Relaxed structures from a DFT study of a free-standing (100) film of 8 cation layers cut from tetragonal (P42/nmc) ZrO2; indexed on a 3.6 × 3.6 × 5.2 Å cell, with 1 × (O replaced by 2 F) on each face per 37 Å² cell

They can include metastable forms, forms that only their symmetry keeps from distorting, and reference structures, such as a clean host or a free molecule. Many lattices were held, and may come from another functional. Learned potentials proposed many of the starting structures, and made any amorphous part.

A film (4 F, 30 O and 16 Zr atoms), relaxed in r2SCAN+rVV10:
50
Lattice="5.2038 0 0 0 7.1895 0 0 0 30.8" pbc="T T F"
F 2.251 4.125 7.018
F 2.34 6.976 7.18
O 3.974 2.134 8.688
Zr 2.677 3.753 8.812
Zr 2.809 0.421 8.91
O 1.48 1.96 8.896
O 3.646 5.6 9.202
O 1.008 4.218 9.922
Zr 0.121 2.145 10.344
O 1.378 7.077 10.501
O 4.024 0.495 10.737
Zr 4.979 5.629 10.767
O 3.888 3.614 10.991
O 1.461 2.209 11.897
Zr 2.415 0.223 12.315
O 1.207 5.232 12.511
O 3.785 5.763 12.522
Zr 2.689 3.688 12.701
O 3.627 1.724 13.14
O 1.023 0.303 13.792
Zr 0.095 5.505 14.252
O 1.252 3.353 14.437
O 3.871 3.931 14.442
Zr 5.007 1.786 14.621
O 4.065 6.987 15.055
O 1.463 5.594 15.745
Zr 2.404 3.605 16.179
O 1.269 1.46 16.358
O 3.853 2.037 16.363
Zr 2.697 7.075 16.547
O 3.624 5.087 17.009
O 1.025 3.668 17.66
Zr 0.087 1.702 18.099
O 3.808 0.159 18.288
O 1.183 6.817 18.277
Zr 5.016 5.169 18.486
O 4.063 3.182 18.903
O 1.286 1.777 19.808
Zr 2.377 6.952 20.033
O 1.423 4.896 20.063
O 3.98 5.502 20.299
Zr 2.724 3.246 20.455
O 3.611 1.173 20.875
O 1.044 6.981 21.597
O 4.082 3.431 21.904
Zr 0.208 4.97 21.89
Zr 0.076 1.638 21.988
O 1.373 3.257 22.112
F 4.942 5.606 23.619
F 4.855 1.266 23.782
